DFT results

According to r²SCAN+rVV10, CdIn2Sn2 [P-3m1] has a net spin moment of 0.00 μB per atom.